r2SCAN ΔSCF on r2SCAN+rVV10 geometries run on α-cristobalite SiO2(101) with 4.9 single silanols per nm², surface O atom (bonded to Si, and to Sb of the adsorbate; 0.4 Å below the adsorbate-free surface's top heavy atom) beside the adsorbed product of the step O-H* + Sb(NMe2)3 → O-Sb(NMe2)2* + HNMe2, coverage 0.61 per nm² (remark: its lab check passed, but had no case like this; the product may have lower forms) finished: O 1s core-level shift excluding final-state screening, relative to the same line of the substrate = -0.34 eV
r2SCAN ΔSCF on r2SCAN+rVV10 geometries run on (001)-oriented anatase TiO2 after surface hydroxylation (4.7 × 10¹⁴ terminal OH groups/cm²), Si atom (bonded to 2 H and 2 Cl, and to O of the surface) of intact adsorbed SiH2Cl2, surface coverage 0.78 nm⁻² (remark: its lab check passed, but had no case like this; the real surface's full reconstruction is left out; partly dissociated, with a bond stretched by over 18%) finished: EB(Si 2p3/2) (adsorbate-free surface E_vac = 0, calibrated to one experimental line) = 107.64 eV
optB88-vdW//rev-vdW-DF2 run on Al(C2H5)2Cl adsorbate on RuAl(100), Al-terminated (remark: the same calculation in rev-vdW-DF2 missed its lab check on binding energies) finished: Gibbs free energy change on adsorption (harmonic) at 300 °C and 10 Pa = -0.25 eV, Gibbs free energy change on adsorption (harmonic) at 400 °C and 10 Pa = 0.04 eV
DD-PBE0 on HSE06 geometries run on MgO [Fm-3m, #225], nitrogen dopant on an oxygen site next to a sodium dopant on a magnesium site, charge -1, spin 1/2, about C4v symmetry, nucleus: Mg with 5 O at 2.09 to 2.14 Å and 1 N at 2.12 Å, 2.12 Å from the atom with the most spin, mean of 4 alike finished: magnesium-25 quadrupole coupling constant eQV_zz/h = -5.40 MHz, spin density integrated over the atom's Voronoi cell = -0.002 electrons
DFT (r2SCAN) run on C segregated to the coincidence interface between Rh(111) and TiN(001), solute at the most stable interstitial site, one per 1.00 nm², 16:11 coincidence cell, 4.3° rotation, TiN strained by 2.4% and -0.8% (remark: not checked against measurements; an idealized interface, with no sites tried inside the TiN) finished: E_seg relative to an interstitial site in bulk Rh (negative if bound) = -0.66 eV
DD-RSH-CAM run on Al7ScN8 [Cm, #8], iridium dopant on an aluminum site, ordered-alloy cell, site 2a, N coordination number 4, mean interatomic distance to these N atoms 1.91 Å (remark: spin-orbit coupling matters here, and is left out; less sure for a partly filled d or f shell; a charge may not be stable) finished: ε(3−/4−) − Ev = 5.79 eV, Ec − ε(3−/4−) = 0.22 eV
RPBE on r2SCAN geometries run on Cl-modified hydroxylated m-HfO2(-111) (2.3 terminal + 2.3 bridging OH/nm², 0.8 OH/nm² replaced by Cl), recoil ejection of Hf from the surface, kick along the outward normal to Hf, 6 Hf-O and 1 Hf-Cl bonds to the surface, 1.91 Å below the highest atom, 1.31 nm² cell at 0 K (remark: not checked against measurements) finished: unrelaxed removal energy of neutral Hf (all atoms fixed) = 22.47 eV
RPBE-D3//r2SCAN+rVV10 run on AlEt3 adsorbed on Si(100)-(2×1), with one F on each dimer atom, coverage 0.85 × 10¹⁴ cm⁻², molecular state (remark: not checked against measurements; counts from the monomer, though the vapour can be largely dimers; at best metastable, as a reacted form is lower in r2SCAN+rVV10) finished: adsorbate binding energy Eb (more negative = stronger binding) = -0.44 eV
r2SCAN+rVV10 run on unsupported (101) nanosheet comprising 6 cationic layers of t-ZrO2 (P42/nmc), indexed on a 3.6 × 3.6 × 5.2 Å cell, with 2 H2O taken up on each face, doped with 2 Al for Zr and 1 O vacancy per 45 Å² cell, dopants in the outermost cation layer (remark: not checked against measurements; includes a lasting rearrangement of the host) finished: average effective coordination number of Al = 5.0, average Al bond length = 1.855 Å, average Bader charge of Al = 2.51 e, min. Al–Al pair distance = 2.91 Å, closest Al-to-O-vacancy distance = 4.38 Å, change in bond vectors far from the dopant atoms (mean) = 0.01 Å
transition-state theory with Eckart tunneling on CCSD(T)//ωB97X-D3(BJ) run on bimolecular gas-phase abstraction step H + Si(CH3)4 → Si(CH2)(CH3)3 + H2 (remark: this method's rates of abstraction were about tenfold off measurements) finished: common logarithm of the high-pressure limiting rate coefficient in cm³ molecule⁻¹ s⁻¹ at 100 °C = -14.9, common logarithm of the high-pressure limiting rate coefficient in cm³ molecule⁻¹ s⁻¹ at 200 °C = -13.9, common logarithm of the high-pressure limiting rate coefficient in cm³ molecule⁻¹ s⁻¹ at 300 °C = -13.2, common logarithm of the high-pressure limiting rate coefficient in cm³ molecule⁻¹ s⁻¹ at 400 °C = -12.6
harmonic transition-state theory on rev-vdW-DF2 run on the reaction IrCp(CO)2* + O* → IrCp(CO)* + CO2* on Ir(111) precovered with 5.0 O per nm², 1.61 nm² cell (remark: this method missed its lab check on clean surfaces' barriers; an adsorbate's ring lies on the surface, and has nearly left its metal; may be too fast, as any rise to the separated fragments isn't counted) finished: log10 of the forward rate constant in s⁻¹ at 200 °C, per site at unit coverages = -3.9, log10 of the forward rate constant in s⁻¹ at 300 °C, per site at unit coverages = -0.8, log10 of the forward rate constant in s⁻¹ at 400 °C, per site at unit coverages = 1.3
DLPNO-CCSD(T)/CBS//B3LYP-D4 plus ωB97M-V/SMD solvation run on the aqueous cleavage of the B-O bond of B(OH)2-OSi(OH)3 (a cluster model of borosilicate glass) by HF2⁻, 2 further explicit waters, etchant at 1 mol/L, associative path (remark: this method missed its lab check) finished: largest free energy barrier at 25 °C measured from the reactants or any preceding minimum = 55.3 kJ/mol, log10 of the pseudo-first-order Eyring rate constant per bond in s⁻¹ at 25 °C and 1 mol/L etchant = 3.1
rev-vdW-DF2 run on C(CH3)N(CH3)SiHN(CH3) ring adsorbed on Ni(111) (remark: this method missed its lab check; some starts fell apart, so it may be short-lived) finished: formation energy relative to CH4(g), NH3(g), SiH4(g) and H2(g) = 2.37 eV
HSEsol run on ZrSiO4 [I41/amd, #141], lanthanum dopant on a zirconium site next to an yttrium dopant on a zirconium site, most stable configuration of each charge state (remark: not checked against measurements) finished: V_rel (q = -1, EF = VBM) = 24.6 Å^3, relaxation volume for q = -1, EF at the CBM = 20.6 Å^3
hybrid DFT (HSE06) run on wurtzite GaN [P63mc], As on N's site next to Li on Ga's site, in its lowest form at each charge (remark: its two charges lie on unlike sites or axes; not checked against measurements) finished: CTL (0/-1) referenced to the valence band edge, cell volume changed hydrostatically by -1.5% = 1.477 eV, CTL (0/-1) referenced to the valence band edge, cell volume changed hydrostatically by +1.5% = 1.319 eV, (0/-1) charge transition level above the VBM at -2% biaxial strain in the (001) plane = 1.990 eV, (0/-1) charge transition level above the VBM at +2% biaxial strain in the (001) plane = 0.729 eV, defect level E(0/-1) − Ev in the most stable orientation, uniaxially stressed along [100] to -1% strain = 1.604 eV, defect level E(0/-1) − Ev in the most stable orientation, uniaxially stressed along [100] to +1% strain = 1.342 eV
DFT (r2SCAN) run on W-site Ge in amorphous W4N, averaged over the different sites (remark: not checked against measurements; a learned potential made the glass) finished: formation energy of the substitutional atom, bulk Ge and W references = 0.16 eV